Simulation summary

[PBE+D3(BJ)] MoSeTe [P-6m2, #187], Bi on the Te site, 1 in 8: substitution energy = 1.21 eV
[rSCAN] HfWO4 [Pmmm, #47], Nb on the Hf site (site 2 of 2), 1 in 6 (remark: doubtful: it includes the strain energy of another functional's geometry): substitution energy = 3.06 eV
[PBE+D3(BJ)] Al4TeSe2S [P3m1, #156], Zn on the Al site (site 4 of 4), under +0.75% of biaxial strain in the (0001) plane (on the ordered crystal's own axes), 1 in 16: substitution energy = 0.82 eV
[vdW-DF-C09] Mo2WNbS8 [Pmm2, #25], Bi on the S site (next to 1 Mo and 2 Nb), 1 in 16 (remark: doubtful: it includes the strain energy of another functional's geometry): substitution energy = 2.58 eV
[MACE-MPA-0 (machine-learned potential)] Nb2C [P-3m1], Ti substituting for Nb, 1 in 18: substitution energy = -0.31 eV
[r2SCAN] AlGaInAs3 [Pm, #6], Pb on the Al site (site 1 of 2), 1 in 4: substitution energy = 1.94 eV
[PBEsol] ZrHfGe2O8 [I-4, #82], Ga on the Ge site (site 2 of 2), 1 in 4: substitution energy = 1.62 eV
[PBEsol] fcc Sc, Hf at a substitutional site, 1 in 27: substitution energy = 0.06 eV